DFT results

r2SCAN with HSE06 band edges run on InAl3As4 (space group P-43m), Ni on Al's site, an ordered alloy (remark: such peaks were too low in GaN; this method missed its lab check on levels) finished: free-to-bound emission peak (radiative electron capture, initial q = 0) = 1.31 eV